First-principles data

## monoclinic BaSeF in C2/m
r2SCAN+rVV10 results
volume: 24 Å³/atom